Calculated properties

HfTi$_{3}$O$_{8}$ in P-42m, at the lattice parameters of HfZr$_{3}$O$_{8}$ | DFT (PBEsol) | average nearest-neighbor distance ⟨d$_{NN}$⟩ 1.950 Å | Ti-site bond distance averaged over the first neighbor shell 2.114 Å
GeSi$_{4}$C$_{5}$ in R3m | DFT (PBE) | unit cell dimension a 3.125 Å | c 38.40 Å | calculated density 3.758 g cm⁻³ | average nearest-neighbor distance ⟨d$_{NN}$⟩ 1.904 Å | shortest Ge nearest-neighbour distance 1.940 Å | longest Ge bond length in the first coordination shell 2.002 Å